Calculated properties

At the TASK level, a stack of HfO2/SiO2 on Si0.5Ge0.5(001) strained to Si (interface 2, the first interface of SiO2 with HfO2) (remark: one small model of the interface; the alloy is an ordered stand-in; the same calculation in HSE06 missed its lab check) shows a valence band offset (VBM of amorphous SiO2 less that of amorphous HfO2) of -0.33 eV and a conduction band offset (CBM of amorphous HfO2 less that of amorphous SiO2) of -2.85 eV.

According to HISS, a stack of Al2O3 on As-terminated In0.5Ga0.5As(001) (interface 2, the lower As-terminated (001) face of In0.5Ga0.5As against Al2O3) (remark: one small model of the interface; the alloy is an ordered stand-in; the same calculation in HSE06 missed its lab check) has a valence band offset (VBM of In0.5Ga0.5As less that of amorphous Al2O3) of 4.18 eV and a conduction band offset (CBM of amorphous Al2O3 less that of In0.5Ga0.5As) of 1.49 eV.

At the r2SCAN level, a stack of SiO2 on Si(001) (model 4) (interface 2) (remark: one small model of the interface; the same calculation in HSE06 missed its lab check) shows a valence band offset (VBM of Si less that of amorphous SiO2) of 3.35 eV and a conduction band offset (CBM of amorphous SiO2 less that of Si) of 2.25 eV.

At the r2SCAN level, a stack of amorphous Al2O3 on β-Ga2O3(-201) (interface 2) (remark: one small model of the interface; the same calculation in HSE06 missed its lab check) shows a valence band offset (VBM of β-Ga2O3 less that of amorphous Al2O3) of -0.67 eV and a conduction band offset (CBM of amorphous Al2O3 less that of β-Ga2O3) of 2.02 eV.

According to r²SCAN+rVV10, monolayer Bi2Se3 on a polar monolayer of α-In2Se3 (1×1 on 1×1 cells, the polar layer strained to fit, the polar layer's dipole away from Bi2Se3, which lies on its sixfold side) (remark: not checked against measurements) has a valence band offset (Bi2Se3's edge minus the polar layer's) of 0.577 eV, a valence band edge of Bi2Se3 relative to the vacuum below the polar layer of -4.960 eV, a conduction band offset (Bi2Se3's edge minus the polar layer's) of 0.522 eV and a conduction band edge of Bi2Se3 relative to the vacuum below the polar layer of -3.794 eV.

According to r2SCAN, a GeO2/Ge(110) stack (interface 1) (remark: one small model of the interface; the same calculation in HSE06 missed its lab check) has a valence band offset (VBM of Ge less that of amorphous GeO2) of 2.54 eV and a conduction band offset (CBM of amorphous GeO2 less that of Ge) of 1.13 eV.

According to HSE06 on r²SCAN+rVV10 geometries, monolayer SnSe2 on a polar monolayer of CuInP2Se6 (√3×√3 on 1×1 cells, rotated by 30°, the polar layer strained to fit, the polar layer's dipole towards SnSe2, which lies on its side with the Cu) (remark: not checked against measurements) has a valence band offset (SnSe2's edge minus the polar layer's) of -0.280 eV, a valence band edge of SnSe2 relative to the vacuum below the polar layer of -6.842 eV, a conduction band offset (SnSe2's edge minus the polar layer's) of -0.389 eV and a conduction band edge of SnSe2 relative to the vacuum below the polar layer of -5.307 eV.

According to optB86b-vdW, a heterobilayer with WS2 on top of polar CuGaP2Se6 (2×2 on 1×1 cells, the polar layer strained to fit, the polar layer's dipole away from WS2, which lies on its side without the Cu) (remark: not checked against measurements) has a valence band offset (WS2's edge minus the polar layer's) of -0.055 eV, a valence band edge of WS2 relative to the vacuum below the polar layer of -5.548 eV, a conduction band offset (WS2's edge minus the polar layer's) of 0.944 eV and a conduction band edge of WS2 relative to the vacuum below the polar layer of -3.651 eV.

At the r2SCAN level, a Si4O5N2/Si(001) stack (interface 1) (remark: one small model of the interface; the same calculation in HSE06 missed its lab check) shows a valence band offset (VBM of Si less that of amorphous Si4O5N2) of 2.10 eV and a conduction band offset (CBM of amorphous Si4O5N2 less that of Si) of 2.18 eV.

According to r2SCAN, a stack of amorphous Al2O3 on amorphous Si3N4 (interface 2) (remark: one small model of the interface; the same calculation in HSE06 missed its lab check) has a valence band offset (VBM of amorphous Si3N4 less that of amorphous Al2O3) of 1.92 eV and a conduction band offset (CBM of amorphous Al2O3 less that of amorphous Si3N4) of -1.10 eV.

At the TASK level, an Al2O3/Ge(001) stack (interface 1, the upper (001) face of Ge against Al2O3) (remark: one small model of the interface; the same calculation in HSE06 missed its lab check) shows a valence band offset (VBM of Ge less that of amorphous Al2O3) of 1.81 eV and a conduction band offset (CBM of amorphous Al2O3 less that of Ge) of 3.58 eV.

According to r²SCAN+rVV10, a heterobilayer with BN on top of polar CuInP2Se6 (√7×√7 on 1×1 cells, rotated by 19°, the polar layer strained to fit, the polar layer's dipole towards BN, which lies on its side with the Cu) (remark: not checked against measurements) has a valence band offset (BN's edge minus the polar layer's) of -0.394 eV, a valence band edge of BN relative to the vacuum below the polar layer of -6.592 eV, a conduction band offset (BN's edge minus the polar layer's) of 3.730 eV and a conduction band edge of BN relative to the vacuum below the polar layer of -1.301 eV.

At the r2SCAN level, amorphous HfO2 on amorphous Al2O3 (interface 1) (remark: one small model of the interface; the same calculation in HSE06 missed its lab check) shows a valence band offset (VBM of amorphous HfO2 less that of amorphous Al2O3) of 0.10 eV and a conduction band offset (CBM of amorphous Al2O3 less that of amorphous HfO2) of -0.17 eV.

According to HSE06, a stack of HfO2/nitrided SiO2 on Si(001) (interface 2, the first interface of SiO2 with HfO2) (remark: one small model of the interface; this method missed its lab check) has a valence band offset (VBM of amorphous SiO2 less that of amorphous HfO2) of -0.31 eV and a conduction band offset (CBM of amorphous HfO2 less that of amorphous SiO2) of -1.60 eV.

At the optB86b-vdW level, the WS2/Ga2S3 heterobilayer with polar α-In2Se3-type Ga2S3 (2×2 on √3×√3 cells, rotated by 30°, the polar layer strained to fit, the polar layer's dipole away from WS2, which lies on its sixfold side) (remark: not checked against measurements) shows a valence band offset (WS2's edge minus the polar layer's) of 1.095 eV, a valence band edge of WS2 relative to the vacuum below the polar layer of -4.540 eV, a conduction band offset (WS2's edge minus the polar layer's) of 1.323 eV and a conduction band edge of WS2 relative to the vacuum below the polar layer of -2.644 eV.

At the optB86b-vdW level, the BN/Ga2Se3 heterobilayer with polar α-In2Se3-type Ga2Se3 (√7×√7 on √3×√3 cells, rotated by 11°, the polar layer strained to fit, the polar layer's dipole away from BN, which lies on its sixfold side) (remark: not checked against measurements) shows a valence band offset (BN's edge minus the polar layer's) of 0.033 eV and a valence band edge of BN relative to the vacuum below the polar layer of -5.086 eV.

According to HSE06 on r²SCAN+rVV10 geometries, monolayer GaS on a polar monolayer of α-In2Se3-type Ga2S3 (1×1 on 1×1 cells, the polar layer strained to fit, the polar layer's dipole away from GaS, which lies on its sixfold side) (remark: not checked against measurements) has a valence band offset (GaS's edge minus the polar layer's) of 0.758 eV, a valence band edge of GaS relative to the vacuum below the polar layer of -5.051 eV, a conduction band offset (GaS's edge minus the polar layer's) of 1.169 eV and a conduction band edge of GaS relative to the vacuum below the polar layer of -1.897 eV.

At the rev-vdW-DF2 with spin-orbit coupling level, a heterobilayer with MoS2 on top of polar CuGaP2Se6 (2×2 on 1×1 cells, the polar layer strained to fit, the polar layer's dipole away from MoS2, which lies on its side without the Cu) (remark: not checked against measurements) shows a valence band offset (MoS2's edge minus the polar layer's) of -0.233 eV, a valence band edge of MoS2 relative to the vacuum below the polar layer of -5.689 eV, a conduction band offset (MoS2's edge minus the polar layer's) of 0.620 eV and a conduction band edge of MoS2 relative to the vacuum below the polar layer of -4.008 eV.

At the optB86b-vdW level, monolayer BN on a polar monolayer of CuBiP2Se6 (√7×√7 on 1×1 cells, rotated by 19°, the polar layer strained to fit, the polar layer's dipole away from BN, which lies on its side without the Cu) (remark: not checked against measurements) shows a valence band offset (BN's edge minus the polar layer's) of -0.188 eV, a valence band edge of BN relative to the vacuum below the polar layer of -5.870 eV, a conduction band offset (BN's edge minus the polar layer's) of 3.356 eV and a conduction band edge of BN relative to the vacuum below the polar layer of -1.163 eV.

According to rev-vdW-DF2 with spin-orbit coupling, the WSe2/In2S3 heterobilayer with polar α-In2Se3-type In2S3 (2×2 on √3×√3 cells, rotated by 30°, the polar layer strained to fit, the polar layer's dipole towards WSe2, which lies on its fourfold side) (remark: not checked against measurements) has a valence band offset (WSe2's edge minus the polar layer's) of 0.475 eV, a valence band edge of WSe2 relative to the vacuum below the polar layer of -6.586 eV, a conduction band offset (WSe2's edge minus the polar layer's) of 0.443 eV and a conduction band edge of WSe2 relative to the vacuum below the polar layer of -5.351 eV.

According to HSE06+D3(BJ), a stack of amorphous Al2O3 on SnO(001) (interface 2) (remark: one small model of the interface; this method missed its lab check) has a valence band offset (VBM of SnO less that of amorphous Al2O3) of 3.37 eV and a conduction band offset (CBM of amorphous Al2O3 less that of SnO) of 1.83 eV.

According to TASK, a stack of pseudomorphic Si0.75Ge0.25 on Si(001) (interface 2) (remark: the same calculation in HSE06 missed its lab check) has a valence band offset (VBM of Si0.75Ge0.25 less that of Si) of 0.24 eV.

At the rev-vdW-DF2 with spin-orbit coupling level, the HfS2/Ga2S3 heterobilayer with polar α-In2Se3-type Ga2S3 (1×1 on 1×1 cells, the polar layer strained to fit, the polar layer's dipole towards HfS2, which lies on its fourfold side) (remark: not checked against measurements) shows a valence band offset (HfS2's edge minus the polar layer's) of -0.864 eV, a valence band edge of HfS2 relative to the vacuum below the polar layer of -7.823 eV and a conduction band edge of HfS2 relative to the vacuum below the polar layer of -6.731 eV.

At the HISS level, amorphous Al2O3 on amorphous InGa3Zn2O8 (interface 1) (remark: one small model of the interface; the same calculation in HSE06 missed its lab check) shows a valence band offset (VBM of amorphous InGa3Zn2O8 less that of amorphous Al2O3) of -0.20 eV and a conduction band offset (CBM of amorphous Al2O3 less that of amorphous InGa3Zn2O8) of 2.90 eV.